Calculated properties

N<sub>2</sub>H<sub>4</sub> adsorbed on Rh(211) already carrying 2.8 CH<sub>2</sub>CHCH<sub>2</sub> adsorbates per square nanometre, 1.07 nm² surface supercell
functional: rev-vdW-DF2
shortest interfacial N–Rh bond, adsorbate N to surface Rh: 2.13 angstrom
max. N-H bond length (adsorbate): 1.04 angstrom
d(N–N) in the adsorbate: 1.47 angstrom

amorphous In-Ga oxide (In:Ga = 3:1), O atom (bonded to 2 In and 1 Ga; 2.65 Å from the defect) at an O vacancy holding two H (charge 0; as two H on metals; the missing O was bonded to 2 In and 2 Ga; nearest metals Ga at 1.8 Å, In at 2.3 Å, Ga at 2.5 Å, In at 2.6 Å and Ga at 3.5 Å)
functional: LAK on r2SCAN geometries
remark: such values missed their lab check; a learned potential made the glass
electric quadrupole coupling constant C_Q of the O-17 nucleus: 5.52 MHz

Ga dangling bond with two As and one O back-bond near the Al<sub>2</sub>O<sub>3</sub>/cation-terminated In<sub>0.5</sub>Ga<sub>0.5</sub>As(001) interface, 0.5 Å into the In0.5Ga0.5As from interface 1, the upper cation-terminated (001) face of In0.5Ga0.5As against Al2O3, total charge 0, reaction: among the atoms of Ga-H + HCl, a step that breaks Cl-H and forms In-Cl, Al-O and H-H
functional: HSE06
remark: one path at one site in one model; the H2 is bound to the site; an end point may not be fully relaxed; not checked against measurements
initial-state energy relative to the isolated neutral passivated site and gas-phase HCl: 0.31 eV

periclase (MgO), Na<sub>Mg</sub>–Al<sub>Mg</sub>, charge 0, atom: Al with 6 O at 1.94 to 2.01 Å, part of the defect
functional: r2SCAN ΔSCF
remark: such values missed their lab check, which had only other elements
Al 2p core-level binding energy shift relative to substitutional Al on the Mg site in charge state +1: -0.42 eV
Al 2p initial-state CLS vs. Al_Mg (q = +1): -0.42 eV
Al 2p XPS shift due to final-state effects (referenced to aluminum substituting for magnesium in the +1 charge state): 0.00 eV

H-covered GaN(0001), with one Mg atom in the nearest like top site that isn't bonded to the site, reaction H* + H* → H2(g) (recombinative desorption) at two neighbouring top atoms (Ga-H and Ga-H), θ_H = 0.75 ML, cell area 1.05 nm²
functional: HSE06-D3(BJ)//r2SCAN+rVV10
remark: r2SCAN+rVV10 missed its lab check on barriers; a higher saddle may lie on the way; other bonds change too; the saddle covers only a later part of the step; the saddle covers only part of the step; the surface rearranged as it relaxed
activation energy of the reverse reaction starting from the adsorbed products: 0.92 eV

amorphous indium gallium zinc oxide with an atomic ratio of In:Ga:Zn = 3:1:1, Zn atom (bonded to 4 O; 3.61 Å from the defect) (the higher in shift of 2 such) at an O vacancy holding two H (charge +2; as one H on metal and a hydroxyl; the missing O was bonded to 3 In and 1 Zn; nearest metals In at 2.1 Å, In at 2.2 Å, Zn at 2.7 Å, In at 2.7 Å and Zn at 2.9 Å)
functional: r2SCAN
remark: not checked against measurements; a learned potential made the glass; without the cell's charged background, about 0.2 eV higher per unit of positive charge; with the core hole its sign may differ
ΔE<sub>B</sub>(Zn 1s, initial state) with respect to the pristine-film Zn average: 0.12 eV
initial-state ΔBE(Zn 1s) vs. the same atom without the defect: 0.14 eV

amorphous In-Zn-O with In:Zn = 2:1, O atom (bonded to 4 In; 3.62 Å from the defect) at interstitial H (charge +1; as a hydroxyl; nearest metals Zn at 2.4 Å, In at 2.6 Å, In at 2.8 Å, In at 2.9 Å and In at 3.0 Å)
functional: r2SCAN
remark: such values missed their lab check; a learned potential made the glass; the structure isn't a minimum in HSE06
electric quadrupole coupling constant C_Q of the O-17 nucleus: 4.41 MHz
electric-field-gradient (EFG) asymmetry η: 0.08

bare Mo(110), surface Mo atom (bonded to H and 10 Mo; 0.1 Å above the adsorbate-free surface's top heavy atom) beside intact adsorbed (3-aminopropyl)triethoxysilane, coverage 0.65 per nm²
functional: PBEsol ΔSCF on r2SCAN+rVV10 geometries
remark: its lab check passed, but had no case like this
E<sub>B</sub>(Mo 3d5/2) (E<sub>F</sub> = 0, calibrated to one experimental line): 227.68 eV
Mo 3d5/2 core-level shift with respect to the substrate line: -0.22 eV

a parallel bilayer of CdI2-type ZnI2 sliding from AbC AbC to AbC BcA stacking, sites lettered from the bottom, anions in capitals
functional: r2SCAN+rVV10
remark: not checked against measurements; rough, as the fitted sliding curve is poor; the shear stress is rough
peak interlayer shear stress out of AbC AbC stacking: 213 MPa

Pca2_1 Hf<sub>0.5</sub>Zr<sub>0.5</sub>O<sub>2</sub>:(Gd,Ge) with 6.25% Gd and 3.12% Ge on the cation sublattice and 1.56% charge-compensating V_O on the O sublattice, mechanically free, single Zr<sub>15</sub>Hf<sub>14</sub>Gd<sub>2</sub>GeO<sub>63</sub> SQS, monodomain, long axis as 1, polarization as 3, sign of P taken from the fluorite reference
functional: PBEsol
remark: not checked against measurements; functionals disagree widely
piezoelectric coefficient d<sub>33</sub>: -1.8 pm/V
d33,f piezo coefficient of a clamped thin film (c-axis direction): -3.31 pm/V

O-deficient site (V_O) with added F close to the a-La<sub>2</sub>O<sub>3</sub>/a-SiO<sub>2</sub> interface, 2.4 Å from interface 1 on the amorphous La<sub>2</sub>O<sub>3</sub> side
functional: HSE06
remark: one site in one model
integrated spin density in charge state +1: 0.00 μ_B
shortest bond distance from the F atom, to a neighbouring La, charge state +1: 2.459 angstrom
intrinsic atomic orbital (IAO) partial charge of F in charge state +1: -0.58 e

amorphous In-Ga-O with In:Ga = 1:1, O atom (bonded to 1 In and 2 Ga; 3.69 Å from the defect) at interstitial H (charge -1; as a hydroxyl; nearest metals Ga at 2.3 Å, Ga at 2.5 Å, In at 2.5 Å, In at 3.2 Å and In at 3.2 Å)
functional: r2SCAN
remark: such values missed their lab check; a learned potential made the glass; metals trap two of the electrons, and in HSE06 such forms are almost never as stable as charge +1; includes a lasting rearrangement of the glass
electric quadrupole coupling constant C_Q of the O-17 nucleus: 4.49 MHz
electric-field-gradient (EFG) asymmetry η: 0.60

monoclinic HfO2 (space group P21/c), Os on Hf's site, charge 0, spin 1, about C1 symmetry, nucleus: Hf with 7 O at 2.04 to 2.22 Å, 3.17 Å from the atom with the most spin
functional: HSE06
remark: hardly checked against measurements for such a metal; the isotropic part lacks core polarization
¹⁷⁷Hf A-tensor eigenvalue of smallest magnitude: 10.6 MHz
principal component of A(¹⁷⁷Hf) with the second-largest magnitude: 11.2 MHz
hafnium-177 hyperfine interaction tensor eigenvalue farthest from zero: 12.3 MHz

additional Y atom dissolved in a-SiC:H (42% H), q = +1, cell-to-cell mean
functional: r2SCAN+rVV10 on r2SCAN geometries
remark: not checked against measurements; the glass is a bond-switching model; a lower path may be missing
migration energy barrier to a distance of 10 Å, referenced to the lowest site: 3.02 eV

β-Ga<sub>2</sub>O<sub>3</sub>, point defect Fe<sub>i</sub>, 1 × 10^20 defects per cm^3, each with charge +3 and 5 unpaired electrons, no scattering by free carriers, mean over crystal directions
functional: PBEsol (partly with r2SCAN force constants) + T-matrix and Boltzmann transport
remark: the same calculation in r2SCAN missed its lab check on dopants that give free carriers; the defect's scattering is probably a little low; leaves out scattering by the defect's spin or reorientation; rough, as a distortion around the defect is nearly unstable
LTC at 300 K with the defect modelled as massless and altering only the interatomic force constants: 11.0 W m-1 K-1

amorphous Ga-Zn-O with Ga:Zn = 2:1, O atom (neighbours Ga at 1.88 Å (which has 4 O), Ga at 1.93 Å (5 O), Zn at 1.94 Å (4 O)), quenched structure 6, no defects, broadening of 1 eV, energy axis shifted so the ZnO peak matches experiment
functional: r2SCAN with a full core hole
remark: such values missed their lab check; a learned potential made the glass
E<sub>onset</sub> (O K-edge, σ = 0.25 Mb): 532.44 eV
O K-edge XAS centroid (528–548 eV): 538.61 eV
energy of the 1st of 3 peaks in the oxygen K-edge X-ray absorption spectrum: 534.0 eV
E<sub>peak</sub> (O K-edge XAS, 2nd of 3 peaks): 536.8 eV
energy position of peak 3 of 3 in the O K-edge absorption spectrum: 540.2 eV